Computed values

double perovskite Sr2ScTaO6 (No. 14) | HSE06 hybrid DFT | calculated smallest valence-to-conduction band separation at the same k-point: 5.17 eV | calculated density: 6.33 g cm⁻³ | E_hull (compound itself excluded from the hull): -67 meV per atom
monoclinic As2Se2S (No. 4) | HSE06+D3 | calculated smallest valence-to-conduction band separation at the same k-point: 1.88 eV | calculated density: 4.37 g cm⁻³
CuSe3S6 (C2) | DFT (PBE) | calculated smallest valence-to-conduction band separation at the same k-point: 1.23 eV
rhombohedral Bi2Sn2Ge5Te10 (No. 160) | HSE06 hybrid DFT | calculated smallest valence-to-conduction band separation at the same k-point: 0.44 eV
rhombohedral CsYCdTe3 (No. 160) | HSE06 hybrid DFT | calculated smallest valence-to-conduction band separation at the same k-point: 2.18 eV
orthorhombic SnO (No. 64) | HSE06 hybrid DFT | calculated smallest valence-to-conduction band separation at the same k-point: 2.50 eV; vs expt.: SnO (P4/nmm): smallest direct gap = 2.27 eV
orthorhombic WOF4 (No. 29) | r2SCAN meta-GGA | calculated smallest valence-to-conduction band separation at the same k-point: 5.14 eV
Ba2Pb(BO3)2 (C2/m) | HSE06 hybrid DFT | calculated smallest valence-to-conduction band separation at the same k-point: 4.09 eV
Tl4HgTe3 (Iba2) | r²SCAN+rVV10 | calculated smallest valence-to-conduction band separation at the same k-point: 0.73 eV
monoclinic ScInS3 (No. 12) | HSE06 hybrid DFT | calculated smallest valence-to-conduction band separation at the same k-point: 2.14 eV
Ni4MnO5 (R-3m) | HSE06 hybrid DFT | calculated smallest valence-to-conduction band separation at the same k-point: 3.82 eV | calculated density: 6.52 g cm⁻³
LiLuTe2 (P-3m1) | HSE06 hybrid DFT | calculated smallest valence-to-conduction band separation at the same k-point: 2.70 eV
K2CeS3 (Cmmm) | HSE06 hybrid DFT | calculated smallest valence-to-conduction band separation at the same k-point: 1.97 eV
Cu2ZnCl4 (Pmn21) | HSE06 hybrid DFT | calculated smallest valence-to-conduction band separation at the same k-point: 3.20 eV
orthorhombic LiBaBr3 (No. 40) | HSE06 hybrid DFT | calculated smallest valence-to-conduction band separation at the same k-point: 5.53 eV
tetragonal La2ThO4Cl2 (No. 139) | HSE06 hybrid DFT | calculated smallest valence-to-conduction band separation at the same k-point: 5.94 eV
rhombohedral KNaLu2O4 (No. 166) | r²SCANh | calculated smallest valence-to-conduction band separation at the same k-point: 5.31 eV | calculated density: 7.02 g cm⁻³ | E_hull (compound itself excluded from the hull): 3 meV per atom
TlBiTe2 (R-3m) | HSEsol | calculated smallest valence-to-conduction band separation at the same k-point: 0.57 eV | calculated density: 8.19 g cm⁻³ | E_hull (compound itself excluded from the hull): -38 meV per atom; vs expt.: density = 8.06 g/cm³
cubic AlPS (No. 198) | DFT (PBE) | calculated smallest valence-to-conduction band separation at the same k-point: 1.93 eV
Na2CuAlAs2 (P-4m2) | HSE06 hybrid DFT | calculated smallest valence-to-conduction band separation at the same k-point: 0.90 eV
orthorhombic Cs2TiO3 (No. 63) | DFT (PBE) | calculated smallest valence-to-conduction band separation at the same k-point: 3.52 eV
NaLiBe2F6 (C2/c) | HSE06 hybrid DFT | calculated smallest valence-to-conduction band separation at the same k-point: 10.32 eV
orthorhombic LaLuS3 (No. 63) | HSE06 hybrid DFT | calculated smallest valence-to-conduction band separation at the same k-point: 2.04 eV
SrNd2Se4 (I-42d) | HSE06 hybrid DFT (remark: 4f levels left out) | calculated smallest valence-to-conduction band separation at the same k-point: 2.51 eV